DFT results

MACE-MPA-0 (machine-learned potential) run on In2WO6 (I-42m) finished: minimum optical phonon frequency ω_min at the Γ point (imaginary modes negative) = 67.69 cm⁻¹
TM run on MoTlOF2 (P4/mmm, #123), atomic ordering with P4/mmm symmetry finished: density of electronic states g(E) within roughly 0.4 eV on either side of the Fermi level = 0.493 states/eV per atom, spin polarization around the Fermi energy = -32.11 %, maximum atom-resolved spin moment = 0.626 μB
rVV10 run on C3H5N3O8 (Cmc2_1, #36), under 4 GPa finished: minimum optical phonon frequency ω_min at the Γ point (imaginary modes negative) = 28.21 cm⁻¹
LDA run on Pb2HgZn2Te5 (R3m, #160) finished: calculated minimum direct band gap = 0.808 eV
PET-OMat-S (machine-learned potential) run on CaLa2Ag6 (P6/mmm, #191), -2.4% strain applied along the [11-20] axis finished: cell volume per atom = 24.8 Å^3/atom
r2SCAN run on IrCu15 (P-6m2, #187) finished: density of electronic states g(E) within roughly 0.4 eV on either side of the Fermi level = 0.406 states/eV per atom, G_VRH = 52.69 GPa, Young's modulus E in the Hill approximation = 143.4 GPa, elastic tensor component C11 = 245.3 GPa, elastic tensor component C12 = 158.0 GPa, elastic tensor component C13 = 112.4 GPa
r2SCAN run on Pd2B (Pnnm, #58), +2.25% (001) biaxial strain, out-of-plane dimension fixed finished: average nearest-neighbour interatomic distance = 2.124 Å, smallest first-neighbour distance of palladium = 2.124 Å, maximum distance from Pd to its first-shell neighbors = 2.190 Å
PBEsol run on Au3Cd (I4/mmm, #139), -1% strain applied along the [110] axis finished: density of electronic states g(E) within roughly 0.2 eV on either side of the Fermi level = 0.290 states/eV per atom, Fermi velocity averaged over the Fermi surface = 12.82 10⁵ m/s, strain energy Es = 0.562 meV/atom, σ (uniaxial, tension positive) = -1.020 GPa
r2SCAN run on Cu2Ge3Se5 (R-3m, #166) finished: mass per unit volume = 6.348 g/cm3, average nearest-neighbour interatomic distance = 2.657 Å, unit-cell edge length a = 3.802 Å, lattice parameter c = 46.38 Å, average distance from the Cu site to its 6 nearest neighbors = 2.616 Å
HSE06 run on Rb3ClBr2 (P-3m1, #164), fixed Cs3ClBr2 cell finished: calculated minimum direct band gap = 5.079 eV, G_VRH = 4.52 GPa, Young's modulus E in the Hill approximation = 10.58 GPa, elastic tensor component C11 = 11.59 GPa, elastic tensor component C12 = 2.53 GPa, elastic tensor component C13 = 1.96 GPa
PBEsol run on Rh2MnIn (P4/mmm), spins up-up-down finished: magnetic moment per atom = 0.38 μB/atom
r2SCAN run on ordered Ga0.625Al0.375As (R3m, #160), R3m configuration, 12% heteroatomic pairs finished: calculated minimum direct band gap = 1.264 eV
r2SCAN run on ordered W0.5Mo0.5P1.25As0.75 (Cm, #8) finished: heat of formation = -0.33 eV/atom
HISS run on MgZrZn (P4/nmm, #129), fixed MgZrAg cell finished: density of electronic states g(E) within roughly 0.2 eV on either side of the Fermi level = 0.503 states/eV per atom
PET-MAD-S 1.6 (machine-learned potential) run on Li3Cu7 (C2/m, #12) finished: heat of formation = -0.02 eV/atom
PBEsol run on AuCuSO (R3m, #160) finished: mass per unit volume = 7.424 g/cm3, average nearest-neighbour interatomic distance = 1.993 Å, unit-cell edge length a = 3.651 Å, lattice parameter c = 17.93 Å, average distance from the Au site to its 3 nearest neighbors = 2.311 Å
PET-OMat-S (machine-learned potential) run on ScAsS (P4/nmm, #129) (remark: without LO-TO splitting) finished: highest Γ-point phonon frequency = 268 cm⁻¹
PET-MAD-S 1.6 (machine-learned potential) run on Ga10N8AsP (C222, #21) finished: minimum optical phonon frequency ω_min at the Γ point (imaginary modes negative) = 82.13 cm⁻¹
PET-OMat-S (machine-learned potential) run on MnNi2Al (P4/mmm, #123) finished: minimum optical phonon frequency ω_min at the Γ point (imaginary modes negative) = 176.2 cm⁻¹
MACE-MPA-0 (machine-learned potential) run on MnOs6Al5 (Cmmm) finished: minimum optical phonon frequency ω_min at the Γ point (imaginary modes negative) = 80.47 cm⁻¹
r²SCAN+D3(BJ) run on TiTeSe2 (Pm, #6), +3.6% strain applied along the [100] axis (remark: doubtful) finished: maximum distance from Ti to its first-shell neighbors = 3.301 Å
HSE06 run on K2CuAuCl6 (I4/mmm), +1% biaxial strain in the (001) plane finished: cell volume per atom = 27.9 Å^3/atom
TPSS run on SnGe2O6 (P-31m) finished: cell volume per atom = 10.5 Å^3/atom
optB88-vdW run on TiMo4Ge3 (I4/mmm, #139) finished: density of electronic states g(E) within roughly 0.2 eV on either side of the Fermi level = 0.852 states/eV per atom